First-principles data

amorphous indium-gallium oxide (2:1 In:Ga), O atom (bonded to 3 In and 1 Ga; to 4 In and 1 Ga without the defect; 3.13 Å from the defect) at interstitial H (charge -1; as H on metal; nearest metals In at 1.8 Å, In at 1.9 Å, In at 2.9 Å, In at 3.0 Å and Ga at 3.7 Å) by HSE06 on r2SCAN geometries (remark: such values missed their lab check; a learned potential made the glass; usually not the lowest form at this charge) -> C_Q(¹⁷O) 2.08 MHz
amorphous In-Ga-Zn oxide (In:Ga:Zn = 1:1:2), O atom (bonded to 2 Ga and 1 Zn; to 1 Ga and 2 Zn without the defect; 3.13 Å from the defect) at interstitial H (charge -1; as H on metal; nearest metals Ga at 1.6 Å, In at 2.2 Å, Zn at 2.6 Å, Zn at 2.7 Å and Ga at 3.6 Å) by HSE06 on r2SCAN geometries (remark: such values missed their lab check; a learned potential made the glass; usually not the lowest form at this charge; includes a lasting rearrangement of the glass) -> C_Q(¹⁷O) 5.67 MHz